{"formula": "Ca5Mg", "sg": "P-62m", "case": "neutral Ca monovacancy (next to 10 Ca and 2 Mg), supercell size: 36 atoms", "xc": "HSE12", "density of states within about 0.4 eV of the Fermi energy [states/eV per atom]": 0.754}